First-principles data

Bi3Sb3Se2Te7 (P3m1), Br substituting for Te (site 7 of 7), 1 in 21 / optB88-vdW (remark: doubtful: it includes the strain energy of another functional's geometry) / substitution energy: -0.81 eV